[PBEsol+SOC] ScMnGe (001) (I4/mmm, no. 139), film thickness 13.4 Å: electronic density of states near the Fermi level (within about 0.2 eV) = 0.790 states/eV per atom, largest atomic spin magnetic moment = 1.778 μB, magnitude of the largest atomic orbital magnetic moment = 0.016 μB
[DFT-LDA] YBO2Se (100) (Cmc21, no. 36), film thickness 5.6 Å (remark: doubtful: it includes the strain energy of another functional's geometry): surface energy = 0.47 J/m^2